r²SCAN predicts that BaCdOS in P6₃mc has an O-p weight at the VB edge of 60 %.
r²SCAN+rVV10 predicts that Bi₂O₂S in Pnnm has an O-p weight at the VB edge of 18 %.
r²SCAN gives hexagonal La₂O₂S an O-p weight at the VB edge of 11 %.
r²SCAN gives Ba₂Hg₂O₃I₂ in P-1 an O-p weight at the VB edge of 46 %.
r²SCAN gives PbCdOCl₂ in P2₁/c an O-p weight at the VB edge of 52 %.
r²SCAN gives Pb₂HgO₂I₂ in C2/m an O-p weight at the VB edge of 16 %.
r²SCAN predicts that the sodium iron oxide Na₂FeO₄ in Cmcm has an O-p weight at the VB edge of 70 %.